crystal; symmetry; theory; remark; result
FeAu7; Fm-3m; PBEsol; not the ground state; "DOS within ~0.2 eV of EF 0.999 states/eV per atom; near-EF spin polarization -67.70 %; maximum site-projected spin moment 3.093 μ_B"
SrRu2TiO6; P4/mmm; CHGNet 0.3.0 (machine-learned potential); -; lowest Γ-point phonon frequency excluding acoustic modes (imaginary reported as negative) -302.4 cm⁻¹
HfTiF8; P2; PBE+D3(BJ); -; average first-shell bond length around the F site 1.988 Å
CsCdVF6; Imma; PBE+U; -; calculated Eg sampled on the k-grid (possibly larger than the full-zone gap, set to 0 when less than 0.1 eV) 2.62 eV
TiCo; Pm-3m; PBEsol; "not the ground state; doubtful"; total magnetic moment per atom 0.37 μB per atom
HfTi2Ni3Sn3; Imm2; vdW-DF2; -; calculated energy gap 0.48 eV
AuBiBr4; Cmmm; PET-MAD-S 1.6+D3(BJ) (machine-learned potential); without LO-TO splitting; ω_max(Γ) 184 cm⁻¹
Bi4AsO4I; C2/m; PBEsol; -; "a-axis lattice constant 12.88 Å; lattice parameter b 3.903 Å; c 8.102 Å; D_calc 9.348 g/cm^3; average nearest-neighbor distance ⟨dNN⟩ 2.451 Å; angle between the a and c axes of the conventional cell 106.0 degrees"